Simulation summary

Q: What does rev-vdW-DF2 give for the reaction Ru(CH3C(O)CC(CH3)O)(acac)* → Ru(acac)* + CH3C(O)CC(CH3)O* on Al-terminated RuAl(100) (acac: acetylacetonate) (remark: the barrier may be far too high, as the path may not begin at the reactant's lowest pose)?
A: The Ru-C bond length in the transition state (breaking bond) is 3.07 Å, the absolute value of the transition-state imaginary frequency, frozen slab is 122 cm^-1, the Bader charge on the adsorbate in the transition state (net) is -3.54 e and the zero-point energy correction to the forward activation energy is -0.01 eV.

Q: What does rev-vdW-DF2 give for the reaction RuCp(CO)* → Ru(Cp)* + CO* on Ru(10-11)?
A: The Ru-C bond length in the transition state (breaking bond) is 2.42 Å, the absolute value of the transition-state imaginary frequency, frozen slab is 100 cm^-1, the Bader charge on the adsorbate in the transition state (net) is -0.11 e and the zero-point energy correction to the forward activation energy is 0.00 eV.